First-principles data

1. LiCuIn2Te4 (I-4, no. 82): r2SCAN with spin-orbit coupling uniaxial spin fraction at the CB edge (r2SCAN) 50 %, overall proportion of CBM spin polarization along one axis from r2SCAN 50 %, r2SCAN VBM valley splitting 0.000 meV